Simulation summary

rev-vdW-DF2 run on ferrous selenide (P4/nmm), (001) in-plane biaxial strain of -0.5% (remark: doubtful) finished: strain perpendicular to the (001) plane = 0.479 %
DFT (PBE) run on CsAgO (I4/mmm), (001) in-plane biaxial strain of -2% finished: strain perpendicular to the (001) plane = 1.461 %
DFT (PBE) run on Pb2AlTaO6 (P4/mmm), +1% biaxial strain in the (001) plane finished: strain perpendicular to the (001) plane = -0.806 %
rev-vdW-DF2 run on SnGeO2 (P4/nmm), (001) in-plane biaxial strain of +3% finished: strain perpendicular to the (001) plane = -1.772 %
DFT (PBEsol) run on BaSrIrO4 (I4mm), (001) in-plane biaxial strain of -1.2% finished: strain perpendicular to the (001) plane = 0.688 %
DFT (PBEsol) run on Sn2P (I41/amd), +1.5% biaxial strain in the (001) plane finished: strain perpendicular to the (001) plane = -1.062 %
DFT (PBE) run on RuCoNi2Si8 (P4mm), (001) in-plane biaxial strain of -1% finished: strain perpendicular to the (001) plane = 1.226 %
DFT (PBEsol) run on MgZn2O3 (I-4m2), (001) in-plane biaxial strain of +1.2% finished: strain perpendicular to the (001) plane = -1.927 %